Simulation summary

* C13H10N4O5 in C2, +3% biaxial strain in the (010) plane: r²SCAN+D3(BJ) strain energy per atom 1.492 meV per atom, average in-plane stress (tensile positive) 0.754 GPa
* Ti3VB4 in Cm, +0.75% uniaxial strain along [100]: SevenNet-l3i5 (machine-learned potential) strain energy per atom 0.463 meV per atom, axial stress under uniaxial loading (tensile positive) 1.949 GPa